Computed values

## Zr3VTe8 (space group R-3m), Bi substituting for Te (next to 1 V and 2 Zr), 1 in 16
r2SCAN+D3(BJ) results
density of states within about 0.4 eV of the Fermi level: 0.446 states/eV per atom
spin polarisation near the Fermi level: 32.93 %
net spin moment of the cell: 3.303 μB
largest spin moment on one atom: 1.940 μB

## (010) In3GaP3Sb surface (space group Amm2), 20.9 Å thick layer
r²SCAN results
electron affinity: 4.25 eV

## NaLiMgTe2 (space group Cm)
AFQMC results
cohesive energy: 2.986 eV/atom

## Ag2Se2S (space group C2/m)
SG4 results
density of states within about 0.4 eV of the Fermi level: 0.377 states/eV per atom

## NbW3S6Se2 (space group P3m1), neutral vacant W site (Va_W) (site 3 of 3), 48 atoms per supercell
HSE06+D3(BJ) results
density of states within about 0.4 eV of the Fermi level: 0.290 states/eV per atom

## O1-NiO2 (space group P-3m1), Ta substituting for Ni, 1 in 9
WC results
remark: doubtful: a missing or small moment may come from starting with too little spin, or none
theoretical gap between filled and empty levels: 0.000 eV

## Pt5Al (space group P4/mmm), (110) surface, 3.9 Å film
GGA-PBEsol results
surface energy: 2.10 J/m2

## Mg2ScCu (space group I4/mmm)
GGA-PBEsol results
lowest optical phonon at the zone centre (negative if imaginary): 70.70 cm⁻¹

## BaAu3Si (space group C2/m), neutral Si antisite on the Au site (Si_Au) (8-fold site), pure-element reservoirs, 30-atom supercell
r²SCAN results
formation energy: 1.27 eV

## MgCdSSe (space group P4/mmm)
GGA-PBEsol results
bulk modulus: 75 GPa

## InGaAl3P5 (space group Cm), neutral In interstitial (In_i), pure-element reservoirs, 30-atom supercell
HSE results
remark: doubtful: it includes the strain energy of another functional's geometry
formation energy: 4.91 eV

## cubic BaFeO3 (space group Pm-3m)
vdW-DF-cx results
density of states within about 0.4 eV of the Fermi level: 0.267 states/eV per atom
largest spin moment on one atom: 2.929 μB